formula & space group & system & theory & surface energy [J/m2] \\
\hline
TiCoBi(100) & F$\bar{4}$3m & ISPIN = 1 & PBEsol & 1.7 \\
tetragonal sodium thiophosphate(110) & P$\bar{4}$2$_1$c & - & r2SCAN+rVV10 & 0.5 \\
Heusler Cu$_2$TiIn(210) & - & - & r2SCAN & 1.7 \\
Cu$_4$S$_3$Br(010) & Pmn2$_1$ & - & r2SCAN & 0.3 \\
Fe$_3$NiSi(10$\bar{1}$7) & R3m & - & r2SCAN & 2.2 \\
SiAs4Te7 & P-3m1 & (10-13) surface & r2SCAN+rVV10 & 0.3 \\
Na$_3$AlAs$_2$(121) & Ibam & - & r2SCAN & 0.4 \\
Cu$_2$Al$_2$SeS$_3$(001) & C2 & - & r2SCAN & 0.6 \\
C$_{18}$H$_5$BO$_2$NSClF$_{10}$(101) & P$\bar{1}$ & - & r2SCAN+rVV10 & 0.1 \\
Sc$_4$PdZn$_3$(001) & P4/mmm & - & r2SCAN & 1.6 \\
CaNb$_3$O$_8$(001) & Cm & - & r2SCAN & 0.7 \\
CrIr3 & Pm-3m & (111) surface & r2SCAN & 2.6 \\